Compound & Symmetry & Case & Theory & net magnetization [μ_B/atom] & lab value \\
\hline
monoclinic AlMn$_{3}$Te$_{6}$ & Pm & P = 1.5 GPa & DFT (r2SCAN) & 1.1 & - \\
Cu2MnSn & Fm-3m & spins tetrahedral & DFT (r2SCAN) & 0.0 & Cu2MnSn (Heusler, Fm-3m): saturation moment per atom = 1.03 μB (0 K) \\
hexagonal Co$_{5}$Ir & P-62m & [1-100], [0001] shear strain component = +3.6% & DFT-LDA & 1.1 & - \\
tetragonal NiPb$_{3}$N$_{2}$O & P4/mmm & - & LDA+U & 0.3 & - \\
V5CuFe4 & P4/mmm & - & vdW-DF & 0.1 & - \\
Co7Ag & Fm-3m & on the lattice of Rh7Ag & hybrid DFT (HSE06) & 1.8 & - \\
cubic ZnIrCrTi & F-43m & parallel spins & DFT (r2SCAN) & 0.8 & - \\
monoclinic VMnCoS$_{4}$ & Cm & parallel spins & DFT-LDA & 0.1 & - \\
cubic GaMn$_{2}$Mo & Fm-3m & - & DFT (PBEsol) & 0.2 & - \\
rhombohedral AgNiCo$_{3}$Nb & R3m & P = 6 GPa & DFT-LDA & 0.4 & - \\
orthorhombic Fe$_{2}$Sc$_{2}$Ge$_{3}$ & Cmcm & - & DFT (r2SCAN) & 0.7 & - \\
monoclinic VZrTiTe$_{6}$ & Cm & (001) in-plane biaxial strain of +0.8% & MS-PBEl & 0.2 & - \\